Relaxed structures from a DFT study of Ti(C6H6)2 adsorbed on Si-terminated C54-TiSi2(111) precovered with 3.9 N(CH3)2 per nm²

They can include metastable forms and reference structures, such as a clean host or a free molecule. Learned potentials proposed many of the starting structures, and made any amorphous part.

A slab (C26H54N7Si64Ti33), relaxed in rev-vdW-DF2 with the first 40 atoms held:
184
Lattice="13.9682 0 0 -5.9337 13.0041 0 0 0 30" pbc="T T F"
Si 10.981 0.555 6
Si 1.509 2.181 6
Si 6.006 3.806 6
Si 10.502 5.432 6
Si 1.03 7.057 6
Si 5.526 8.683 6
Si -3.946 10.308 6
Si 0.551 11.934 6
Si 8.08 1.548 6.934
Si -1.392 3.174 6.934
Si 3.104 4.799 6.934
Si 7.601 6.425 6.934
Si -1.871 8.05 6.934
Si 2.625 9.676 6.934
Si 7.122 11.301 6.934
Si -2.35 12.927 6.934
Ti 13.449 0.798 7.256
Ti 3.977 2.423 7.256
Ti 8.473 4.049 7.256
Ti -0.999 5.674 7.256
Ti 3.498 7.3 7.256
Ti 7.994 8.925 7.256
Ti -1.478 10.551 7.256
Ti 3.019 12.176 7.256
Ti 6.051 0.165 8.19
Ti 10.548 1.791 8.19
Ti 1.076 3.416 8.19
Ti 5.572 5.042 8.19
Ti 10.068 6.667 8.19
Ti 0.597 8.293 8.19
Ti 5.093 9.918 8.19
Ti -4.379 11.544 8.19
Si 1.948 1.04 8.512
Si 6.445 2.666 8.512
Si 10.941 4.291 8.512
Si 1.469 5.917 8.512
Si 5.965 7.542 8.512
Si -3.506 9.168 8.512
Si 0.99 10.793 8.512
Si 5.486 12.419 8.512
Si 8.481 0.458 9.436
Si 12.983 2.084 9.445
Si 3.516 3.698 9.447
Si 8.017 5.335 9.445
Si 3.061 8.568 9.439
Si 7.528 10.204 9.434
Si -1.964 11.831 9.426
Si -1.444 6.952 9.452
Si 4.337 1.298 9.737
Si 8.827 2.932 9.729
Si -0.633 4.549 9.732
Si 3.87 6.158 9.711
Si 8.358 7.804 9.717
Si -1.126 9.423 9.682
Si 3.371 11.049 9.735
Si 7.88 12.674 9.755
Si 10.959 0.674 10.569
Si 1.473 2.296 10.576
Si 5.967 3.94 10.593
Si 10.459 5.569 10.581
Si 0.955 7.129 10.556
Si 5.472 8.778 10.581
Si -4.057 10.392 10.607
Si 0.503 12.032 10.58
Ti 6.801 1.524 11.111
Ti 11.306 3.171 11.137
Ti 1.844 4.775 11.121
Ti 6.354 6.422 11.12
Ti -3.125 8.048 11.097
Ti 1.369 9.62 11.074
Ti 5.848 11.264 11.102
Ti -3.63 12.883 11.123
Ti -1.652 10.595 11.834
Ti -1.058 5.775 11.949
Ti 3.461 7.354 11.868
Ti 7.868 8.984 11.901
Ti 13.338 0.838 12.024
Ti 3.915 2.456 12.024
Ti 8.422 4.124 12.003
Ti 2.878 12.168 12.026
Si 4.804 0.059 12.14
Si 9.272 1.696 12.119
Si -0.172 3.378 12.174
Si 4.348 5.005 12.211
Si 8.833 6.667 12.211
Si -0.71 8.297 12.168
Si 3.862 9.81 12.16
Si 8.317 11.448 12.215
Si 10.985 0.065 12.905
Si 1.555 1.759 12.921
Si 6.118 3.358 12.945
Si 10.623 5.049 12.935
Si 1.188 6.966 12.929
Si 0.524 11.348 12.903
Si 5.645 8.443 13.201
Si -3.764 10.342 13.273
N 12.22 0.559 14.127
N 2.846 2.24 14.105
N 7.385 4.039 14.08
N -2.124 5.811 14.063
H -3.16 7.672 14.059
N 1.784 11.787 14.128
H 6.405 5.926 14.174
H 11.53 2.545 14.309
H 2.232 4.269 14.279
H 6.994 0.745 14.4
H 2.307 9.741 14.387
H 3.318 0.195 14.473
H 8.483 2.28 14.537
H 6.806 11.534 14.465
H -0.971 4.111 14.594
C -2.533 7.063 14.72
C 7.018 5.268 14.801
H 3.399 7.716 14.839
C 11.944 1.748 14.939
C 2.643 3.462 14.902
N 5.449 8.189 14.932
H -1.502 10.35 14.92
C 3.309 1.159 15.001
C 8.101 3.175 15.034
C -1.368 5.023 15.048
H -1.637 7.65 14.987
N -3.607 10.372 15.027
C 2.288 10.677 14.961
C 6.765 12.486 15.01
C 1.505 12.939 14.992
H 7.934 5.811 15.089
H 4.333 1.381 15.35
H 3.609 3.799 15.317
H 7.497 8.409 15.311
H 3.316 10.898 15.301
H 12.879 2.099 15.408
H 8.966 3.735 15.433
H -0.51 5.626 15.398
H 7.776 12.732 15.375
H 8.376 0.289 15.453
H 8.319 10.354 15.474
H -3.109 6.845 15.643
C 4.226 7.747 15.566
H 11.218 1.515 15.744
H 1.954 3.264 15.745
H 6.449 5.018 15.718
C -2.305 10.441 15.669
H 1.636 10.541 15.845
H 0.802 12.662 15.803
H 2.644 1.076 15.883
H 7.449 2.885 15.882
H -1.995 4.763 15.927
C 6.551 8.308 15.862
H 6.089 12.367 15.881
H 4.342 6.724 15.982
C -4.685 10.376 15.989
H -2.169 11.404 16.204
H 0.598 8.208 16.392
H 3.937 8.415 16.403
H -2.184 9.634 16.416
H 6.625 7.414 16.512
H 6.437 9.187 16.53
H -4.647 11.28 16.631
H 2.287 5.636 16.657
H 9.339 9.496 16.663
H 0.22 4.428 17.445
H -1.486 7.172 17.358
C 0.389 8.292 17.46
C 2.11 5.495 17.723
H 2.24 9.363 17.919
C -0.794 7.705 18.007
C 0.935 4.816 18.17
H 3.904 6.582 18.336
C 1.318 8.949 18.324
C 3.025 6.037 18.676
Ti 0.981 6.864 19.075
C -1.048 7.778 19.409
C 0.673 4.688 19.567
C 1.064 9.019 19.727
H -1.933 7.299 19.826
H -0.242 4.205 19.907
C 2.761 5.908 20.072
C -0.118 8.433 20.269
H 1.793 9.486 20.388
C 1.585 5.235 20.517
H 3.438 6.357 20.797
H -0.29 8.452 21.344
H 1.363 5.174 21.582

A slab (C26H54N7Si64Ti33), relaxed in rev-vdW-DF2 with the first 40 atoms held:
184
Lattice="13.9682 0 0 -5.9337 13.0041 0 0 0 30" pbc="T T F"
Si 10.981 0.555 6
Si 1.509 2.181 6
Si 6.006 3.806 6
Si 10.502 5.432 6
Si 1.03 7.057 6
Si 5.526 8.683 6
Si -3.946 10.308 6
Si 0.551 11.934 6
Si 8.08 1.548 6.934
Si -1.392 3.174 6.934
Si 3.104 4.799 6.934
Si 7.601 6.425 6.934
Si -1.871 8.05 6.934
Si 2.625 9.676 6.934
Si 7.122 11.301 6.934
Si -2.35 12.927 6.934
Ti 13.449 0.798 7.256
Ti 3.977 2.423 7.256
Ti 8.473 4.049 7.256
Ti -0.999 5.674 7.256
Ti 3.498 7.3 7.256
Ti 7.994 8.925 7.256
Ti -1.478 10.551 7.256
Ti 3.019 12.176 7.256
Ti 6.051 0.165 8.19
Ti 10.548 1.791 8.19
Ti 1.076 3.416 8.19
Ti 5.572 5.042 8.19
Ti 10.068 6.667 8.19
Ti 0.597 8.293 8.19
Ti 5.093 9.918 8.19
Ti -4.379 11.544 8.19
Si 1.948 1.04 8.512
Si 6.445 2.666 8.512
Si 10.941 4.291 8.512
Si 1.469 5.917 8.512
Si 5.965 7.542 8.512
Si -3.506 9.168 8.512
Si 0.99 10.793 8.512
Si 5.486 12.419 8.512
Si 8.487 0.459 9.445
Si 12.989 2.073 9.447
Si 3.521 3.71 9.444
Si -1.434 6.943 9.439
Si 3.031 8.577 9.434
Si 7.506 10.207 9.427
Si -1.948 11.836 9.436
Si 8.027 5.328 9.452
Si 4.331 1.307 9.727
Si 8.837 2.925 9.728
Si -0.626 4.533 9.709
Si 3.863 6.18 9.72
Si 8.346 7.799 9.682
Si -1.124 9.423 9.736
Si 7.875 12.677 9.738
Si 3.383 11.048 9.756
Si 10.426 5.505 10.549
Si 10.949 0.67 10.576
Si 1.474 2.315 10.592
Si 5.961 3.944 10.584
Si 0.977 7.152 10.585
Si 5.414 8.768 10.603
Si -3.995 10.406 10.579
Si 0.531 12.054 10.569
Ti 6.807 1.547 11.135
Ti 11.313 3.152 11.117
Ti 1.86 4.796 11.12
Ti 6.346 6.425 11.102
Ti -3.126 7.995 11.075
Ti 1.35 9.639 11.098
Ti 5.843 11.257 11.131
Ti -3.629 12.901 11.108
Ti 7.822 8.971 11.836
Ti 8.417 4.152 11.946
Ti -1.035 5.729 11.865
Ti 3.368 7.357 11.906
Ti 13.384 0.834 12.024
Ti 3.928 2.499 12
Ti -1.619 10.541 12.026
Ti 2.907 12.217 12.029
Si 4.777 0.068 12.115
Si 8.342 11.44 12.145
Si 9.296 1.751 12.16
Si -0.148 3.379 12.203
Si 4.344 5.043 12.22
Si 8.761 6.673 12.166
Si -0.63 8.183 12.165
Si 3.815 9.822 12.21
Si 11.025 0.142 12.925
Si 1.622 1.723 12.94
Si 6.132 3.428 12.942
Si 10.661 5.346 12.918
Si -3.971 9.728 12.905
Si 0.554 11.435 12.905
Si 1.142 6.805 13.215
Si 5.699 8.691 13.256
N 12.306 0.648 14.113
N 2.891 2.409 14.06
N 7.375 4.163 14.065
H 6.372 6.042 14.103
N -2.713 10.162 14.136
N 1.782 11.93 14.133
H 1.908 4.293 14.152
H 7.007 0.905 14.323
H 11.687 2.677 14.252
H -2.179 8.119 14.385
H -3.43 12.126 14.406
H 4.003 0.656 14.519
H 8.531 2.448 14.542
H 2.311 9.901 14.463
H 6.864 11.617 14.498
C 2.517 3.635 14.782
C 6.991 5.41 14.75
H -1.117 6.083 14.844
C 12.098 1.883 14.889
N 0.937 6.535 14.945
H 7.951 8.762 14.915
C 7.417 0.105 14.952
C 3.606 1.545 15.018
C 8.134 3.344 15.026
H 7.9 5.972 15.024
N 5.849 8.717 15.014
C -2.209 9.05 14.965
C 2.263 10.851 15.013
C -2.989 11.315 14.998
C 6.844 12.585 15.018
H 3.431 4.175 15.082
H -0.905 2.231 15.298
H 2.989 6.706 15.331
H -1.187 9.276 15.316
H 8.342 0.461 15.438
H 4.457 2.112 15.436
H 8.993 3.937 15.39
H 3.804 8.661 15.44
H 3.274 11.098 15.38
H 7.867 12.819 15.365
H -2.05 11.67 15.46
C -0.299 6.128 15.579
H 11.402 1.701 15.732
H 1.946 3.381 15.696
H 6.417 5.184 15.67
C 7.144 8.805 15.663
H 0.745 12.866 15.743
H -2.865 8.898 15.845
H -3.694 11.043 15.809
H 2.95 1.246 15.857
H 7.508 3.053 15.891
C 2.038 6.631 15.878
H 1.586 10.723 15.882
H 6.179 12.502 15.9
H -0.202 5.119 16.033
C 4.763 8.691 15.966
H 7.249 9.753 16.231
H -0.589 6.829 16.389
H 7.288 7.973 16.382
H 2.086 5.735 16.529
H 1.943 7.515 16.544
H 4.825 7.803 16.63
H 4.779 9.588 16.619
H 6.427 3.854 17.732
C 5.526 3.288 17.965
H 4.223 5.045 17.956
H 6.564 1.367 18.109
C 4.277 3.967 18.105
C 5.604 1.878 18.185
C 3.107 3.237 18.478
C 4.433 1.149 18.556
H 2.162 3.761 18.62
C 3.185 1.829 18.704
H 4.498 0.081 18.761
H 2.301 1.28 19.026
Ti 4.713 2.848 19.999
H 7.247 4.277 20.864
H 5.147 5.638 21.117
C 6.333 3.806 21.223
H 7.218 1.814 21.372
C 5.141 4.578 21.366
C 6.316 2.408 21.511
C 3.933 3.953 21.798
C 5.108 1.783 21.942
H 3.017 4.535 21.875
H 5.087 0.711 22.13
C 3.917 2.556 22.086
H 2.988 2.072 22.381

A slab (C26H54N7Si64Ti33), relaxed in rev-vdW-DF2 with the first 40 atoms held:
184
Lattice="13.9682 0 0 -5.9337 13.0041 0 0 0 30" pbc="T T F"
Si 10.981 0.555 6
Si 1.509 2.181 6
Si 6.006 3.806 6
Si 10.502 5.432 6
Si 1.03 7.057 6
Si 5.526 8.683 6
Si -3.946 10.308 6
Si 0.551 11.934 6
Si 8.08 1.548 6.934
Si -1.392 3.174 6.934
Si 3.104 4.799 6.934
Si 7.601 6.425 6.934
Si -1.871 8.05 6.934
Si 2.625 9.676 6.934
Si 7.122 11.301 6.934
Si -2.35 12.927 6.934
Ti 13.449 0.798 7.256
Ti 3.977 2.423 7.256
Ti 8.473 4.049 7.256
Ti -0.999 5.674 7.256
Ti 3.498 7.3 7.256
Ti 7.994 8.925 7.256
Ti -1.478 10.551 7.256
Ti 3.019 12.176 7.256
Ti 6.051 0.165 8.19
Ti 10.548 1.791 8.19
Ti 1.076 3.416 8.19
Ti 5.572 5.042 8.19
Ti 10.068 6.667 8.19
Ti 0.597 8.293 8.19
Ti 5.093 9.918 8.19
Ti -4.379 11.544 8.19
Si 1.948 1.04 8.512
Si 6.445 2.666 8.512
Si 10.941 4.291 8.512
Si 1.469 5.917 8.512
Si 5.965 7.542 8.512
Si -3.506 9.168 8.512
Si 0.99 10.793 8.512
Si 5.486 12.419 8.512
Si 8.486 0.46 9.445
Si 12.989 2.073 9.448
Si 3.521 3.709 9.445
Si -1.436 6.943 9.439
Si 3.034 8.579 9.433
Si 7.509 10.207 9.426
Si -1.949 11.837 9.437
Si 8.027 5.327 9.452
Si 4.331 1.306 9.729
Si 8.839 2.926 9.733
Si -0.626 4.534 9.711
Si 3.863 6.177 9.715
Si 8.347 7.798 9.683
Si -1.125 9.424 9.736
Si 7.876 12.678 9.739
Si 3.384 11.05 9.755
Si 10.945 0.672 10.575
Si 1.47 2.316 10.593
Si 5.962 3.944 10.581
Si 10.426 5.505 10.554
Si 0.976 7.153 10.577
Si 5.417 8.768 10.604
Si -3.995 10.408 10.581
Si 0.53 12.054 10.569
Ti 6.807 1.547 11.136
Ti 11.314 3.151 11.121
Ti 1.859 4.798 11.12
Ti 6.347 6.424 11.101
Ti -3.127 7.995 11.075
Ti 1.353 9.637 11.101
Ti 5.845 11.259 11.127
Ti -3.629 12.904 11.112
Ti 7.822 8.97 11.834
Ti -1.032 5.731 11.869
Ti 3.378 7.363 11.893
Ti 13.386 0.834 12.026
Ti 3.926 2.5 12.001
Ti 8.414 4.15 11.954
Ti -1.62 10.543 12.027
Ti 2.905 12.219 12.026
Si 4.776 0.071 12.12
Si 8.345 11.44 12.145
Si 9.297 1.752 12.171
Si -0.148 3.382 12.211
Si 4.336 5.046 12.214
Si 8.763 6.671 12.173
Si -0.636 8.186 12.158
Si 3.819 9.826 12.212
Si 11.025 0.134 12.92
Si 1.622 1.736 12.945
Si 6.121 3.437 12.937
Si 10.662 5.341 12.925
Si -3.969 9.72 12.906
Si 0.551 11.435 12.903
Si 1.16 6.822 13.182
Si 5.705 8.723 13.264
N 12.305 0.633 14.111
N 2.889 2.415 14.081
N 7.347 4.169 14.067
H 6.345 6.05 14.099
N -2.713 10.159 14.14
N 1.779 11.931 14.128
H 1.914 4.304 14.176
H 7.003 0.904 14.317
H 11.675 2.659 14.256
H -2.168 8.12 14.397
H -3.442 12.119 14.41
H 3.984 0.653 14.536
H 2.314 9.905 14.458
H 6.865 11.601 14.49
H 8.471 2.441 14.572
C 6.967 5.421 14.747
C 2.526 3.645 14.801
H -1.032 6.038 14.84
C 7.419 0.107 14.946
C 12.08 1.86 14.894
N 0.998 6.579 14.917
H 7.969 8.72 14.899
C 3.606 1.55 15.033
C 8.081 3.346 15.046
H 7.877 5.979 15.02
N 5.867 8.777 15.02
C -2.195 9.056 14.971
C 2.259 10.853 15.009
C -2.995 11.311 15.002
C 6.839 12.567 15.014
H 3.445 4.186 15.089
H -0.93 2.208 15.321
H 3.046 6.829 15.267
H -1.168 9.287 15.306
H 8.345 0.465 15.425
H 4.473 2.107 15.431
H 8.937 3.926 15.425
H 3.265 11.107 15.384
H 7.858 12.802 15.371
H 3.829 8.787 15.486
H -2.058 11.669 15.463
C -0.215 6.148 15.572
H 11.37 1.67 15.721
H 1.958 3.397 15.721
H 6.401 5.197 15.674
C 7.171 8.819 15.652
H 0.754 12.867 15.743
C 2.109 6.724 15.831
H -3.698 11.034 15.813
H 2.955 1.261 15.883
H 7.438 3.074 15.908
H -2.838 8.912 15.863
H 1.578 10.722 15.874
H 6.167 12.479 15.891
C 4.798 8.799 15.992
H -0.068 5.165 16.067
H 10.593 6.556 16.127
H 7.327 9.773 16.201
H 11.789 4.359 16.322
H -0.539 6.863 16.355
H 7.275 7.994 16.384
H 2.201 5.839 16.491
H 1.991 7.61 16.49
H 4.852 9.707 16.629
H 4.848 7.921 16.67
C 10.275 5.83 16.875
C 10.954 4.579 16.984
H 8.698 7.098 17.699
C 9.193 6.131 17.757
C 10.553 3.631 17.973
H 11.102 2.697 18.084
H -1.298 8.04 18.367
C 8.787 5.181 18.743
H 0.016 5.913 18.661
C 9.469 3.931 18.852
Ti 10.977 5.595 18.993
C -1.572 7.333 19.149
C -0.826 6.128 19.317
H 7.981 5.426 19.432
H 9.183 3.221 19.627
H -3.294 8.496 19.827
C -2.705 7.592 19.977
C -1.212 5.184 20.314
H -0.665 4.248 20.416
C 10.875 6.645 20.973
C -2.345 5.441 21.142
H 9.993 6.829 21.583
H 11.307 4.705 21.88
